First-principles data

* MnIrBr6 [C2/m], (130) facet: r²SCAN surface energy 0.04 J m-2
* Sr2Pd3In [R-3m], (20-25) facet: r²SCAN surface energy 0.78 J m-2
* Ba4Hf3TiO12 [P4/mmm]: HSE calculated fundamental gap including spin–orbit effects 3.37 eV, mass density 7.81 g/cc, energy relative to competing phases 12 meV per atom
* Sr3BiN [Pm-3m], temperature: 300, grain: 50, mass of: Sr, mass: 40.1: Boltzmann equation in r2SCAN, with Sr's mass set to 40.1 orientation-averaged phonon thermal conductivity at room temperature from the Boltzmann transport equation using r²SCAN and a modified mass for one element 3.36 W/(m·K), largest principal value of the r2SCAN BTE lattice thermal conductivity tensor at room temperature with the mass of one element artificially altered 3.36 W/(m·K), lattice thermal conductivity along the least conductive direction at room temperature (BTE, r2SCAN, one element's atomic mass modified) 3.36 W/(m·K), lattice thermal conductivity anisotropy κ_max/κ_min at room temperature with one element's mass changed (BTE, r2SCAN) 1.00, direction-averaged κL at room temperature without isotope scattering (r2SCAN phonon BTE, modified atomic mass for one element) 3.36 W/(m·K), mean fractional linewidth ⟨Γ/ω⟩ at room temperature from the phonon BTE (r2SCAN, one element assigned a different mass) 3.19 %